Simulation summary

Within SevenNet-0 (machine-learned potential), Ru₂NiAl₃ (P3̄m1, trigonal) (biaxially strained by +4.5% in the (0001) plane) is found to have an elastic strain energy of 45.88 meV atom⁻¹ and an average in-plane stress (tensile positive) of 12.45 GPa.
Within GGA-PBEsol, TiMoSi₂ (Pmn2₁, orthorhombic) (remark: doubtful: the average over energy may be far from the value at the Fermi level itself, and can even change the other way) is found to have a mean density of states in a window of roughly ±0.2 eV centred on EF of 0.517 states/eV per atom.
Within r²SCAN, Sc₂S₂Te (Immm, orthorhombic) (biaxially strained by +4.5% in the (100) plane) is found to have a low-frequency dielectric constant of 22.5.
HfRuI₆ (P3̄1m, trigonal) was studied in vdW-DF, where its E_f equals -0.93 eV per atom.
Within GGA-PBEsol, K₄IClBr₂ (I4̄, tetragonal) (remark: without LO-TO splitting) is found to have a highest optical phonon frequency at Γ of 145 cm⁻¹.
Within optB88-vdW, LuBS₃ (C2/m, monoclinic) is found to have a V/N of 17.5 Å³ per atom.
Within mBJ, Be₄SiC₃N₈ (C2, monoclinic) is found to have a harmonic average of the effective mass of holes over crystal directions of 1.924 m₀.
Be₂Al₂Si₂P₃N₃ (P1, triclinic) was studied in optPBE-vdW, where its ΔH_mix relative to BeAlSiN₃ (Cc) and BeAlSiP₃ (Cc) equals 262.2 meV atom⁻¹.
GaGe₂Sb (I4̄2d, tetragonal) was studied in MACE-MPA-0 (machine-learned potential), where its E_f equals 0.05 eV per atom.
MgPd2In (Fm-3m) was studied in rVV10, where its mean density of states in a window of roughly ±0.2 eV centred on EF equals 0.393 states/eV per atom and its Fermi-surface average of vF equals 9.402 10⁵ m/s.
NiAs-type PtSn (P63/mmc) was studied in GGA-PBEsol (remark: without LO-TO splitting), where its highest optical phonon frequency at Γ equals 191 cm⁻¹.
Ga₅PN₃Sb (R3m, rhombohedral) was studied in r²SCAN, where its E_f equals -0.22 eV per atom.